DFT-r2SCAN run on Mn₇Fe₃ (P2₁) (remark: the magnetic order is undecided) finished: total magnetic moment per atom = 1.1 μ_B/atom
DFT-r2SCAN run on Sr₃MnRuO₇ (I4mm) finished: average volume per atom = 13 Å³ per atom
the study of adsorption in BEEF-vdW (on RPBE's structures) run on eta2-CuAl (C2/m), (010) surface, slab: large finished: σ_BEEF-vdW(ΔE_ads(Cl)) = 0.19 eV, BEEF-vdW ensemble spread in ΔE_ads(OH) = 0.29 eV, standard deviation of E_ads(Cl) − E_ads(OH) over the BEEF-vdW ensemble = 0.14 eV
DFT-r2SCAN run on Y3NTe3 (P21/c) finished: formation energy from the elements = -1.8 eV atom⁻¹